Simulation summary

HSE gives a carbon divacancy in 3C-carborundum (3C polytype, charge +1, spin 1/2, about Cs symmetry, nucleus: C with 4 Si at 1.87 to 1.90 Å, 1.87 Å from the atom with the most spin, mean of 2 alike, the higher in isotropic coupling's size of 2 such) a smallest-magnitude principal value of the ¹³C hyperfine tensor of 20.9 MHz, a middle principal component of the carbon-13 HFC tensor (ordered by magnitude) of 21.2 MHz, a largest-magnitude principal value of the ¹³C hyperfine tensor of 38.2 MHz and a part of the ¹³C hyperfine constant a_iso due to core-electron spin polarization of -5.62 MHz.